Calculated properties

compound; space group; case; functional; remark; E_surf [J/m²]
Cu2HfSe5Sr2(010); C2/m; slab thickness = 4.0 Å; r²SCAN+SOC; doubtful: it includes the strain energy of another functional's geometry; 0.43
O4SrW(110); Cmc2_1; slab thickness = 11.2 Å; BEEF-vdW; doubtful: it includes the strain energy of another functional's geometry; 0.50